Crystal  Symmetry  Theory  Theoretical excess of the least direct gap over the band gap by DD-RSH-CAM [eV]
GaPSeS3  #14  DD-RSH-CAM with spin-orbit coupling  0.00
Sr2SnSe3S  Ama2  DD-RSH-CAM with spin-orbit coupling  0.00
NaAsSe2  #9  DD-RSH-CAM with spin-orbit coupling  0.03
Zn2P2Se6  #162  DD-RSH-CAM with spin-orbit coupling  0.21
ordered NaI0.5Br0.5  #166  DD-RSH-CAM with spin-orbit coupling  0.00
lithium magnesium cadmium phosphide LiMgCd3P3  #8  DD-RSH-CAM with spin-orbit coupling  0.00
RbSeH  #129  DD-RSH-CAM with spin-orbit coupling  0.28
thallium indium chloride TlInCl2  #11  DD-RSH-CAM with spin-orbit coupling  0.12